Compound; Symmetry; System; Theory; Remark; Result
non-crystalline silicon oxycarbide containing 9 atom % C but no H (simulation cell Si42C10O64); -; one Xe atom, at one cell's lowest site, centred 3.43 Å from the nearest atom of the undisturbed glass, closest contact Xe to O 3.47 Å; r2SCAN+rVV10; "not checked against measurements; the glass is a bond-switching model"; "ΔE_sol (free gas → dissolved state, negative if exothermic) -0.39 eV; zero-point energy correction to the solution energy 0.01 eV"
extra Cu atom in amorphous sp²-bonded BN; -; charge +1, Fermi level at mid-gap, mean over cells' lowest sites; r2SCAN+rVV10 on r2SCAN geometries; "not checked against measurements; the glass is a bond-switching model; the guest binds to a flaw of the glass in some cells; the glass settled further in some cells"; "dissolution energy relative to bulk Cu 0.73 eV; solution energy (atomic Cu reference) -3.41 eV"
SiO2 (amorphous); -; one Ne atom, at one cell's lowest site, centred 2.95 Å from the nearest atom of the undisturbed glass, closest contact Ne to O 2.97 Å; PBE0-D3(BJ) on r2SCAN+rVV10 geometries; "not checked against measurements; a learned potential made the glass"; ΔE_sol (free gas → dissolved state, negative if exothermic) -0.08 eV
PSG with a cation fraction P/(P + Si) of 1/9 (model Si32P4O74); -; one Ar atom, at one cell's lowest site, centred 3.31 Å from the nearest atom of the undisturbed glass, closest contact Ar to O 3.32 Å; r2SCAN on r2SCAN+rVV10 geometries; "not checked against measurements; the glass is a bond-switching model"; ΔE_sol (free gas → dissolved state, negative if exothermic) -0.09 eV
organosilicate glass (SiCOH) with two methyl groups to three Si (modelled as Si27C18O45H54); -; one Xe atom, at one cell's lowest site, centred 2.69 Å from the nearest atom of the undisturbed glass, closest contact Xe to H 2.98 Å; PBE0-D3(BJ) on r2SCAN+rVV10 geometries; "not checked against measurements; the glass is a bond-switching model"; ΔE_sol (free gas → dissolved state, negative if exothermic) -0.22 eV
Na atom inserted into amorphous Ta36Si14N50; -; relaxed from the largest voids, mean over sites; PBEsol on r2SCAN geometries; "not checked against measurements; a learned potential made the glass; the glass settled further at some sites"; dissolution energy relative to bulk Na -0.25 eV
extra Zn atom in OSG (SiCOH) with a methyl group on every Si; -; charge 0, mean over cells' lowest sites; DD-PBE0 on r2SCAN geometries; "not checked against measurements; the glass is a bond-switching model"; solution energy (atomic Zn reference) 0.16 eV
titanium trialuminide; No. 139; substitutional W impurity at the Al site (W_Al), the lowest of the inequivalent sites, rich limits set by the pure elements or spontaneous vacancies, ignoring other compounds; PBEsol on r2SCAN geometries; not checked against measurements; "defect formation energy of dissolved W, Ti-rich chemical potentials, bulk W reference 0.73 eV; defect formation energy of dissolved W, Al-rich chemical potentials, bulk W reference 1.27 eV"